{"compound": "amorphous Al2O3 with 7.2 OH per nm²", "system": "Mo(C6H6)2 adsorbed on a full inhibitor layer of aniline (bound by aniline + OH* → C6H6N* + H2O; 4.5 per nm²), less one molecule per cell,, 1.11 nm² cell", "method": "transition-state theory on HSE06-D3(BJ)//r2SCAN+rVV10", "remark": "not checked against measurements; a structure isn't fully relaxed; one patch of a glass that a learned potential made; the slab has a lower form; with estimated vibrations", "Arrhenius activation energy of molecular desorption (250 °C) [eV]": 0.64, "log10 of the rate constant of molecular desorption in s⁻¹ (150 °C)": 8.8, "log10 of the rate constant of molecular desorption in s⁻¹ (250 °C)": 10.3, "log10 of the rate constant of molecular desorption in s⁻¹ (350 °C)": 11.3}
{"compound": "4H-silicon carbide", "space_group": "P6_3mc, no. 186", "system": "F_{i}–P_{Si} pair, in its lowest form at each charge", "method": "HSE06", "remark": "the pair may not be bound; its two charges lie on unlike sites or axes; not checked against measurements", "transition level above valence band (+2/0) [eV]": 0.55, "pressure coefficient of the transition level's height above the valence band (+2/0) [meV/GPa]": -5, "pressure coefficient of the transition level's depth below the conduction band (+2/0) [meV/GPa]": 7}
{"compound": "OH- and NH-terminated β-Si3N4(0001) (6.0 OH/nm², 6.0 NH/nm²)", "system": "reaction O-H* + RuCp2 → O-Ru(C5H5)* + CpH (RuCp2 = bis(cyclopentadienyl)ruthenium), 1.50 nm² cell, gas at 10 Pa", "method": "transition-state theory on HSE06-D3(BJ)//r2SCAN+rVV10", "remark": "not checked against measurements; the slab has a lower form", "Arrhenius activation energy of desorption of the gaseous product (250 °C) [eV]": 1.33, "log10 of the rate constant of desorption of the gaseous product in s⁻¹ (250 °C)": 6.2}
{"compound": "cobalt monosilicide", "space_group": "P2_13, no. 198", "system": "isolated [111] nanowire with a diameter of 0.59 nm, made, 20 atoms per repeat, as Co10Si10", "method": "PBEsol on rescaled r2SCAN geometries", "remark": "not checked against measurements", "excess energy over the bulk crystal (0 K) [eV/atom]": 1.315, "excess energy per nominal surface area (0 K) [J/m²]": 2.97}
{"compound": "gaseous Ti(OMe)3⁻", "system": "anion of: trimethoxotitanium", "method": "ωB97M-V//ωB97X-D3(BJ)", "remark": "more diffuse functions might bind the anion more", "ground-state spin multiplicity": 1}
{"compound": "gaseous FeCpMe(CO)⁻", "system": "doublet, anion of: carbonyl(cyclopentadienyl)(methyl)iron", "method": "ωB97X-D3(BJ)", "Hirshfeld spin population on the methyl ligand": 0.00, "Hirshfeld spin population on the carbonyl ligand": -0.15}
{"compound": "bare AlN(10-10)", "system": "C atom (in C3H9Si; bonded to 3 H and Si; one of 2 alike) of the adsorbed product of the step SiMe3(NMe2) → SiMe3* + NMe2*, coverage 1.08 per nm²", "method": "PBEsol ΔSCF on r2SCAN+rVV10 geometries", "remark": "not checked against measurements; the product may have lower forms", "core-level C 1s binding-energy shift (relative to C bonded to 3 H and Si in gaseous SiMe3(NMe2)) [eV]": -1.04}
{"compound": "(2×2) phase of fcc-site O on Ir(111) at 1/4 ML coverage", "system": "C atom (in C6H5CoO; bonded to O and Co, and to 3 Ir of the surface) of reacted CoCp(CO)2 (split into C6H5CoO (on Ir) and CO (on Ir)), coverage 0.98 per nm²", "method": "RPBE ΔSCF on r2SCAN+rVV10 geometries", "remark": "its lab check passed, but had no case like this; other products may be lower", "core-level C 1s binding energy (from the Fermi level, calibrated to one measured line) [eV]": 285.59}
{"compound": "C at the asymmetric 61.9° grain boundary (1 -5 5)/(-7 -1 1) (Σ17) in bcc Mo", "system": "lowest arrangement found, 5.64 solute atoms per nm²", "method": "r2SCAN + Landauer transport", "remark": "this method missed its lab check on pure metals' clean boundaries; a lower structure may exist", "specific resistance added to the clean boundary's [fΩ m²]": 0.35, "specific resistance [fΩ m²]": 1.30, "mean electron reflection probability (incident from the (1 -5 5) grain) [%]": 59.9, "mean electron reflection probability (incident from the (-7 -1 1) grain) [%]": 62.1, "Landauer conductance per area [×10¹⁵ S/m²]": 0.4687}
{"compound": "RuAl (CsCl structure) Σ3 (111)[1-10] STGB containing Cl substituted for Ru", "system": "1.62 solute atoms per nm²", "method": "LAK + Landauer transport", "remark": "the same calculation in r2SCAN missed its lab check on pure metals' clean boundaries; the functionals differ widely on the added resistance; may not be converged", "specific resistance added to the clean boundary's [fΩ m²]": 0.12, "specific resistance [fΩ m²]": 1.65, "mean electron reflection probability [%]": 69.5, "Landauer conductance per area [×10¹⁵ S/m²]": 0.4222}
{"compound": "amorphous MoO3 with 4.1 × 10¹⁴ OH/cm² (model of Mo native oxide)", "system": "reaction O-H* + Hf(NMe2)4 → O-Hf(NMe2)3* + HNMe2 (Hf(NMe2)4 = tetrakis(dimethylamido)hafnium) at a full inhibitor layer of aniline (bound by aniline + OH* → C6H6N* + H2O; 2.7 per nm²), less one molecule per cell,, 1.46 nm² cell", "method": "optB88-vdW//r2SCAN+rVV10", "remark": "not checked against measurements; from a constrained structure, not a true saddle; one patch of a glass that a learned potential made; the true top may be higher", "transition-state energy (relative to the separated reactants) [eV]": -1.57, "activation barrier (from the adsorbed state) [eV]": 0.37}
{"compound": "amorphous In-Ga-Zn oxide (In:Ga:Zn = 5:1:6)", "system": "Ga atom (bonded to 5 O; 3.66 Å from the defect) at an O vacancy holding one H (charge -1; as H on metal; the missing O was bonded to 1 In and 3 Zn; nearest metals Zn at 1.6 Å, Zn at 1.8 Å, In at 2.0 Å, Zn at 2.2 Å and Zn at 3.1 Å)", "method": "r2SCAN", "remark": "such values missed their lab check; a learned potential made the glass; it may ionize in a larger cell; metals trap two of the electrons, and in HSE06 such forms are almost never as stable as charge +1", "quadrupole coupling C_Q of ⁷¹Ga [MHz]": -21.9, "field-gradient asymmetry η": 0.59}
{"compound": "a-In2O3", "system": "reaction In-O + HF → In-F + H-O of one molecule with one In-O bond, at one 2.24 Å bond picked for a low transition state, with the attacked In bonded to 5 O, and the leaving O to 4 In at angles of 97°, 101° and 135° to the bond", "method": "PBE0-D3(BJ) on r2SCAN+rVV10 geometries", "remark": "a learned potential made the glass", "calculated gap of the cell at Γ (before the molecule comes) [eV]": 2.91}
{"compound": "Cl substituting for Co at the coincidence interface of Si-terminated CoSi2(111) with two sheets of graphene", "system": "one solute atom per 1.10 nm², matched at 3:7 surface cells, rotated by 10.9°, graphene strained by 0.1% and 0.1%", "method": "r2SCAN+rVV10", "remark": "not checked against measurements; an idealized interface, with no sites tried inside the graphene", "free-surface segregation energy from a substitutional site in bulk CoSi2 (negative if bound) (solute on the CoSi2 fracture surface) [eV]": -3.94}
{"compound": "Al3Ni", "space_group": "Pnma, no. 62", "system": "0.2 at.% excess Al", "method": "RPBE + dilute-defect thermodynamics", "remark": "the same calculation in r2SCAN missed its lab check on diffusion in compounds", "effective activation energy at 300 °C of diffusion by the Al vacancy, formation plus migration (along c) [eV]": 2.04, "effective activation energy at 300 °C of diffusion by the Al interstitial, formation plus migration (along c) [eV]": 2.17, "effective activation energy at 300 °C of diffusion by the Ni interstitial, formation plus migration (along c) [eV]": 3.30}
{"compound": "otherwise hydrogen-terminated Si(001) 2x1 surface", "system": "reaction SiH3Cl(g) → SiH2Cl* + H* (dissociative adsorption) at the two atoms of one dimer (bare Si and bare Si), 2.36 nm² cell", "method": "r2SCAN+rVV10", "remark": "this method missed its lab check on barriers", "activation barrier (from the adsorbed state) [eV]": 0.04, "transition-state energy (relative to the separated reactants) [eV]": -0.38, "reverse barrier [eV]": 2.06}